Simulation summary

Hg5STe4 in Imm2, +3% biaxial strain in the (010) plane | DFT-r2SCAN | longest distance from Hg to its first shell of neighbours 2.887 Å | strain normal to the (010) plane -2.519 %
Gd2C in R-3m, #166, -3% uniaxial deformation along [0001], cell otherwise fixed | DFT-r2SCAN | theoretical band gap 0.00 eV